Calculated properties

We ran r²SCAN on Pt₃CaAs (space group P4/nmm, no. 129) and found that its G is 55 GPa and its Young's modulus of elasticity is 146 GPa.
We ran HSEsol on Cd₂₃Mg₈GeSe₃₂ (space group P4̄2m, no. 111) and found that its magnetization M is 0.0 μB/atom.
When ZnCu₄Ge₂S₇ (space group Cc, no. 9) is calculated with r²SCAN, the formation energy from the elements is -0.5 eV atom⁻¹.
We ran r²SCAN+rVV10 on Cu₃Pt₄ (space group R3, no. 146) and found that its volume is 14 A^3/atom.
When ZrCo2B2 (space group I4/mmm) is calculated with r²SCAN, the formation energy from the elements is -0.6 eV atom⁻¹.
We ran r²SCAN on PtOs₅ (space group C2/m, no. 12) and found that its formation energy from the elements is 0.2 eV atom⁻¹.
When Sc₁₅Zn₈BiO₃₂ (space group R3̄m, no. 166) is calculated with HSE06, the magnetization M is 0.0 μB/atom.
We ran r²SCAN on Ti₁₅Cu₈SiO₄₀ (space group P1, no. 1) and found that its volume is 10 A^3/atom.